First-principles data

crystal  symmetry  system  theory  remark  result
amorphous In-Ga-O with In:Ga = 1:1  -  In atom (bonded to 6 O; 2.89 Å from the defect) at an O vacancy holding two H (charge +2; as one H on metal and a hydroxyl; the missing O was bonded to 1 In and 2 Ga; nearest metals Ga at 1.8 Å, Ga at 1.9 Å, In at 2.4 Å, Ga at 3.4 Å and In at 3.8 Å)  r2SCAN meta-GGA  not checked against measurements; a learned potential made the glass; without the cell's charged background, about 0.2 eV higher per unit of positive charge; with the core hole its sign may differ  In 1s XPS binding energy shift (initial-state approximation) referenced to the mean of all In sites in the defect-free film -0.43 eV; In 1s binding energy shift in the initial-state approximation, relative to the same atom without the defect -0.11 eV
orthorhombic TiSi₂ (titanium disilicide)  Fddd  V_Si–O complex  r2SCAN meta-GGA  not checked against measurements  log₁₀(N_vac/N_host) for a trapped O fraction of 0.5 at T = 100 °C -27.4; log₁₀(N_vac/N_host) for a trapped O fraction of 0.5 at T = 400 °C -15.3; log₁₀(N_vac/N_host) for a trapped O fraction of 0.5 at T = 800 °C -9.7